Computed values

Task: estimate the ωB97M-V//ωB97X-D3(BJ) result for the breakup of free WF5(SH)⁺ into the SH⁺ fragment ion and its neutral partner WF5 (remark: not checked against measurements).
Answer: reaction energy for dissociation at 0 K 2.58 eV